DFT results

LDA run on YVAs4 (Pmn21), (100) surface, 5.3 Å film finished: surface energy per unit area = 1.09 J/m^2
PBE run on TiVC2 (R-3m), (10-10) slab, 5.2 Å thin film finished: surface energy per unit area = 3.65 J/m^2
r2SCAN run on hexagonal close-packed lutetium, (11-20) slab, 5.2 Å thin film finished: surface energy per unit area = 1.22 J/m^2
PET-MAD-S 1.6 (machine-learned potential) run on InAlPSb (R3m), (11-20) slab, 4.3 Å thin film finished: surface energy per unit area = 0.53 J/m^2
r2SCAN run on TiO2 (titania) (P6222), (11-20) slab, 12.4 Å thin film finished: surface energy per unit area = 0.75 J/m^2 [measured: TiO2 (rutile, P42/mnm): mean surface energy = 2.2 J/m² (surface enthalpy)]
PBE run on CoNiGeSi (Pmm2), (1 1 0) slab, 9.0 Å thin film finished: surface energy per unit area = 0.99 J/m^2
r2SCAN run on Co6MoSi6 (P6/mmm), (10-11) slab, 7.3 Å thin film (remark: doubtful: it includes the strain energy of another functional's geometry) finished: surface energy per unit area = 2.26 J/m^2
MEAM (force field) run on Mn2CoNi (P4/mmm), (1 1 0) slab, 6.1 Å thin film finished: surface energy per unit area = 1.49 J/m^2
WC run on WMoSi4 (Cmme), (1 1 0) slab, 7.8 Å thin film (remark: doubtful: it includes the strain energy of another functional's geometry) finished: surface energy per unit area = 2.70 J/m^2
PBEsol+D3(BJ) run on Cu2O (copper(I) oxide) (Pn-3m), (1 1 1) slab, 4.9 Å thin film (remark: doubtful: it includes the strain energy of another functional's geometry) finished: surface energy per unit area = 1.33 J/m^2
PET-MAD-S 1.6+D3(BJ) (machine-learned potential) run on rock-salt sodium bromide (Fm-3m), (1 1 0) slab, 4.2 Å thin film finished: surface energy per unit area = 0.37 J/m^2 [measured: NaBr (Fm-3m): surface energy = 0.178 J/m² ((001) face, extrapolated to 0 K, cleavage or contact angle)]
PBE run on Ga2Al3P4As (R3m), (11-20) surface, 5.9 Å film finished: surface energy per unit area = 0.83 J/m^2
PBE run on B1 magnesia, (1 1 0) slab, 13.4 Å thin film (remark: doubtful: it includes the strain energy of another functional's geometry) finished: surface energy per unit area = 2.16 J/m^2 [measured: MgO (Fm-3m): surface energy = 1.2 J/m² (experimental)]
MACE-MPA-0 (machine-learned potential) run on ZrTiSi2 (Pmn21), (0 1 0) slab, 13.4 Å thin film finished: surface energy per unit area = 2.24 J/m^2
MACE-MPA-0 (machine-learned potential) run on eta2-AlCu, (1 0 0) slab, 10.9 Å thin film finished: surface energy per unit area = 1.42 J/m^2
PBE run on HfVGe (I4/mmm), (0 0 1) slab, 14.4 Å thin film finished: surface energy per unit area = 1.87 J/m^2
PBE run on rock-salt VC (Fm-3m), (001) surface, 4.2 Å film finished: surface energy per unit area = 1.39 J/m^2 [measured: VC (Fm-3m): mean surface energy = 1.35 J/m²]
PBE run on zinc-blende cadmium telluride (F-43m), (1 1 0) slab, 13.8 Å thin film (remark: doubtful: it includes the strain energy of another functional's geometry) finished: surface energy per unit area = 0.19 J/m^2
PET-OMAD-S (machine-learned potential) run on GaAlPSb (P3m1), (11-20) slab, 4.1 Å thin film finished: surface energy per unit area = 0.49 J/m^2
PBEsol run on Ni2CuZn3 (P4/mmm), (1 1 0) slab, 5.7 Å thin film finished: surface energy per unit area = 1.72 J/m^2
LDA run on Pd3Zn (P63/mmc), (0001) slab, 4.5 Å thin film (remark: doubtful: it includes the strain energy of another functional's geometry) finished: surface energy per unit area = 1.73 J/m^2
PBEsol run on Pb6S3Se2Te (C2/m), (1 0 0) slab, 6.4 Å thin film finished: surface energy per unit area = 0.56 J/m^2
PET-OMat-S (machine-learned potential) run on L10 CoPt (P4/mmm), (110) surface, 5.6 Å film finished: surface energy per unit area = 2.21 J/m^2
PBE run on 1H-CaAlSi (P-6m2), (11-20) surface, 10.5 Å film finished: surface energy per unit area = 0.98 J/m^2
r²SCAN+D4 run on Al2S3 (aluminium sulfide) (R-3c), (10-11) slab, 7.5 Å thin film (remark: doubtful: it includes the strain energy of another functional's geometry) finished: surface energy per unit area = 0.37 J/m^2
PBEsol run on CoFe (Cmmm), (0 1 0) slab, 4.0 Å thin film finished: surface energy per unit area = 2.56 J/m^2
revPBE run on L10 PtZn (P4/mmm), (1 1 0) slab, 6.1 Å thin film (remark: doubtful: it includes the strain energy of another functional's geometry) finished: surface energy per unit area = 1.46 J/m^2
MEAM (force field) run on L10 FeNi, (1 1 0) slab, 5.2 Å thin film finished: surface energy per unit area = 2.09 J/m^2
PET-OMat-S (machine-learned potential) run on Fe2O3 (iron(III) oxide) (R-3c), (10-11) slab, 7.8 Å thin film finished: surface energy per unit area = 1.36 J/m^2 [measured: Fe2O3 (haematite, R-3c): mean surface energy = 1.357 J/m² (surface free energy in vacuo)]
PBE run on KMo3Te3 (P63/m), (0001) surface, 6.8 Å film (remark: doubtful: it includes the strain energy of another functional's geometry) finished: surface energy per unit area = 0.74 J/m^2
PBEsol run on α-quartz silicon dioxide (P3221), (0001) slab, 9.1 Å thin film finished: surface energy per unit area = 2.40 J/m^2 [measured: SiO2 (quartz, P3121): mean surface energy = 0.78 J/m² (powder)]
PET-OMAD-S (machine-learned potential) run on SbSe3 (P4/mmm), (1 0 0) slab, 8.7 Å thin film finished: surface energy per unit area = 0.08 J/m^2